Computed values

## SnVHf2Se8 [P2/m, No. 10]
GAM results
remark: not the ground state
net magnetic moment μ: 0.10 Bohr magnetons per atom